Simulation summary

| crystal | system | method | remark | apparent activation energy relative to the separated reactants [eV] | activation barrier from the adsorbed state [eV] | ΔETS = ETS(with inhibitor) − ETS(without inhibitor), best site on each surface [eV] |
|---|---|---|---|---|---|---|
| methylated a-SiO2 (SiOCH model) with 2.8 Si-CH3 and 1.4 OH per nm² | reaction O-H* + Ru(cymene)(chd) → O-Ru(cymene)(chd·H)* (Ru(cymene)(chd) = (1,3-cyclohexadiene)(p-cymene)ruthenium) at a full inhibitor layer of bis(dimethylamino)dimethylsilane (bound by SiMe2(NMe2)2 + H* → SiC4H12N* + C2H7N; 0.7 per nm²), 1.45 nm² surface unit cell | rev-vdW-DF2//r2SCAN+rVV10 | not checked against measurements; from a constrained structure, not a true saddle; one patch of a glass that a learned potential made; the slab may have a lower form | 1.14 | 1.91 | 1.02 |